{"compound": "polar orthorhombic (Pca21) HfO2 with Sr on 6.25% of the cation sites and compensating vacancies on 3.12% of the O sites, with the dopants filling adjacent cation planes in turn, normal to the polar phase's b axis", "system": "stress-free, Hf30Sr2O62 cell, single domain, axis 1 the long one and 3 along the polarization as counted from fluorite", "method": "DFT-PBEsol", "remark": "not checked against measurements", "piezoelectric coefficient d33 [pm/V]": -1.4, "piezoelectric coefficient d31 [pm/V]": -4.1, "piezoelectric coefficient d32 [pm/V]": -2.2, "piezoelectric coefficient d15 [pm/V]": -6.4, "piezoelectric coefficient d24 [pm/V]": 5.4, "d33,f of a substrate-clamped film along the c axis [pm/V]": -3.28}
{"compound": "polar orthorhombic (Pca21) Hf0.25Zr0.75O2 with Ba on 6.25% of the cation sites and compensating vacancies on 3.12% of the O sites", "system": "stress-free, one quasi-random Zr23Hf7Ba2O62 cell, single domain, axis 1 the long one and 3 along the polarization as counted from fluorite", "method": "DFT-HSE06", "remark": "not checked against measurements", "piezoelectric coefficient d33 [pm/V]": -2.1, "piezoelectric coefficient d31 [pm/V]": -4.0, "piezoelectric coefficient d32 [pm/V]": -5.1, "piezoelectric coefficient d15 [pm/V]": -9.1, "piezoelectric coefficient d24 [pm/V]": 4.1, "d33,f of a substrate-clamped film along the c axis [pm/V]": -4.55}
{"compound": "wurtzite-structure ZnO with 16.7% of its cation sites occupied by Cd", "system": "stress-free, one quasi-random Zn40Cd8O48 cell, single domain", "method": "DFT-PBEsol", "remark": "the same calculation in r2SCAN+rVV10 missed its lab check; the gap is narrow, which makes responses unsure", "piezoelectric coefficient d33 [pm/V]": 14.9, "piezoelectric coefficient d31 [pm/V]": -7.3, "piezoelectric coefficient d15 [pm/V]": -16.0, "d33,f of a substrate-clamped film along the c axis [pm/V]": 6.81}
{"compound": "wurtzite ZnO with In on 4.17% of the cation sites and compensating vacancies on 2.08% of the cation sites", "system": "stress-free, one quasi-random Zn45In2O48 cell, single domain", "method": "DFT-HSE06", "remark": "the same calculation in r2SCAN+rVV10 missed its lab check", "piezoelectric coefficient d33 [pm/V]": 15.4, "piezoelectric coefficient d31 [pm/V]": -6.3, "piezoelectric coefficient d15 [pm/V]": -10.3, "d33,f of a substrate-clamped film along the c axis [pm/V]": 8.73}
{"compound": "HfO₂ (polar orthorhombic, Pca2_1) with Zr on 50% of cation sites, dopants filling adjacent cation planes in turn, the planes perpendicular to the orthorhombic c axis of the polar phase", "system": "stress-free, Hf16Zr16O64 cell, single domain, axis 1 the long one and 3 along the polarization as counted from fluorite", "method": "r2SCAN+rVV10", "remark": "not checked against measurements", "piezoelectric coefficient d33 [pm/V]": -2.3, "piezoelectric coefficient d31 [pm/V]": -2.4, "piezoelectric coefficient d32 [pm/V]": -2.4, "piezoelectric coefficient d15 [pm/V]": -2.5, "piezoelectric coefficient d24 [pm/V]": 7.4, "d33,f of a substrate-clamped film along the c axis [pm/V]": -3.86}
{"compound": "wurtzite AlN with Ca on 8.33% of the cation sites and Zr on 8.33% of the cation sites", "system": "stress-free, one quasi-random Al40Ca4Zr4N48 cell, single domain", "method": "DFT-HSE06", "remark": "the same calculation in r2SCAN+rVV10 missed its lab check", "piezoelectric coefficient d33 [pm/V]": 9.2, "piezoelectric coefficient d31 [pm/V]": -3.7, "piezoelectric coefficient d15 [pm/V]": -3.5, "d33,f of a substrate-clamped film along the c axis [pm/V]": 6.13}
{"compound": "polar orthorhombic (Pca21) Hf₀.₅Zr₀.₅O₂ with Mg on 3.12% of the cation sites and compensating vacancies on 1.56% of the O sites", "system": "stress-free, one quasi-random Zr16Hf15MgO63 cell, single domain, axis 1 the long one and 3 along the polarization as counted from fluorite", "method": "DFT-HSE06", "remark": "not checked against measurements", "piezoelectric coefficient d33 [pm/V]": -1.3, "piezoelectric coefficient d31 [pm/V]": -4.0, "piezoelectric coefficient d32 [pm/V]": -2.2, "piezoelectric coefficient d15 [pm/V]": -3.9, "piezoelectric coefficient d24 [pm/V]": 6.5, "d33,f of a substrate-clamped film along the c axis [pm/V]": -3.00}
{"compound": "HfO₂:Ti (Pca2₁, Ti on 25% of cation sites)", "system": "stress-free, one quasi-random Hf24Ti8O64 cell, single domain, axis 1 the long one and 3 along the polarization as counted from fluorite", "method": "DFT-PBEsol", "remark": "not checked against measurements", "piezoelectric coefficient d33 [pm/V]": -2.1, "piezoelectric coefficient d31 [pm/V]": -12.7, "piezoelectric coefficient d32 [pm/V]": -2.7, "piezoelectric coefficient d15 [pm/V]": -12.1, "piezoelectric coefficient d24 [pm/V]": 10.6, "d33,f of a substrate-clamped film along the c axis [pm/V]": -5.14}
{"compound": "wurtzite-type ZnO with magnesium on 50% of the cation sites, filling adjoining basal planes sequentially", "system": "stress-free, Zn24Mg24O48 cell, single domain", "method": "DFT-PBEsol", "remark": "the same calculation in r2SCAN+rVV10 missed its lab check", "piezoelectric coefficient d33 [pm/V]": 17.3, "piezoelectric coefficient d31 [pm/V]": -7.5, "piezoelectric coefficient d15 [pm/V]": -10.5, "d33,f of a substrate-clamped film along the c axis [pm/V]": 8.79}
{"compound": "zinc- and tungsten-codoped wurtzite GaN, with 6.25% and 2.08% of cation sites occupied, respectively", "system": "stress-free, one quasi-random Ga44Zn3WN48 cell, single domain", "method": "DFT-r2SCAN", "remark": "the same calculation in r2SCAN+rVV10 missed its lab check", "piezoelectric coefficient d33 [pm/V]": 2.6, "piezoelectric coefficient d31 [pm/V]": -1.4, "piezoelectric coefficient d15 [pm/V]": -2.8, "d33,f of a substrate-clamped film along the c axis [pm/V]": 1.88}
{"compound": "wurtzite-type GaN substituted with beryllium on 12.5% of the cation sites and compensating nitrogen vacancies on 4.17% of the nitrogen sites", "system": "stress-free, one quasi-random Ga42Be6N46 cell, single domain", "method": "DFT-HSE06", "remark": "the same calculation in r2SCAN+rVV10 missed its lab check", "piezoelectric coefficient d33 [pm/V]": 2.6, "piezoelectric coefficient d31 [pm/V]": -1.4, "piezoelectric coefficient d15 [pm/V]": -2.9, "d33,f of a substrate-clamped film along the c axis [pm/V]": 1.94}
{"compound": "polar orthorhombic (Pca21) HfO2 with Sn on 3.12% of the cation sites and uncompensated vacancies on 1.56% of the O sites", "system": "stress-free, one quasi-random Hf31SnO63 cell, single domain, axis 1 the long one and 3 along the polarization as counted from fluorite", "method": "r2SCAN+rVV10", "remark": "not checked against measurements", "piezoelectric coefficient d33 [pm/V]": -1.8, "piezoelectric coefficient d31 [pm/V]": -2.9, "piezoelectric coefficient d32 [pm/V]": -2.3, "piezoelectric coefficient d15 [pm/V]": -2.9, "piezoelectric coefficient d24 [pm/V]": 6.7, "d33,f of a substrate-clamped film along the c axis [pm/V]": -3.34}
{"compound": "magnesium- and tungsten-codoped wurtzite AlN, with 6.25% and 2.08% of cation sites occupied, respectively", "system": "stress-free, one quasi-random Al44Mg3WN48 cell, single domain", "method": "DFT-r2SCAN", "remark": "the same calculation in r2SCAN+rVV10 missed its lab check", "piezoelectric coefficient d33 [pm/V]": 6.3, "piezoelectric coefficient d31 [pm/V]": -2.4, "piezoelectric coefficient d15 [pm/V]": -2.4, "d33,f of a substrate-clamped film along the c axis [pm/V]": 4.78}
{"compound": "wurtzite AlN with Sc on 25% of the cation sites", "system": "stress-free, one quasi-random Al36Sc12N48 cell, single domain", "method": "DFT-PBEsol", "piezoelectric coefficient d33 [pm/V]": 18.2, "piezoelectric coefficient d31 [pm/V]": -6.7, "piezoelectric coefficient d15 [pm/V]": -2.8, "d33,f of a substrate-clamped film along the c axis [pm/V]": 10.55}
{"compound": "cation-codoped polar orthorhombic HfO₂ containing Gd (6.25% of cation sites) and Ta (6.25% of cation sites)", "system": "stress-free, one quasi-random Hf28Gd2Ta2O64 cell, single domain, axis 1 the long one and 3 along the polarization as counted from fluorite", "method": "DFT-HSE06", "remark": "not checked against measurements", "piezoelectric coefficient d33 [pm/V]": -1.8, "piezoelectric coefficient d31 [pm/V]": -4.6, "piezoelectric coefficient d32 [pm/V]": -1.4, "piezoelectric coefficient d15 [pm/V]": -3.6, "piezoelectric coefficient d24 [pm/V]": 6.1, "d33,f of a substrate-clamped film along the c axis [pm/V]": -3.42}
{"compound": "zinc- and titanium-codoped wurtzite AlN, with 12.5% and 12.5% of cation sites occupied, respectively", "system": "stress-free, one quasi-random Al36Zn6Ti6N48 cell, single domain", "method": "DFT (LDA)", "remark": "the same calculation in r2SCAN+rVV10 missed its lab check", "piezoelectric coefficient d33 [pm/V]": 10.2, "piezoelectric coefficient d31 [pm/V]": -4.0, "piezoelectric coefficient d15 [pm/V]": -3.0, "d33,f of a substrate-clamped film along the c axis [pm/V]": 6.76}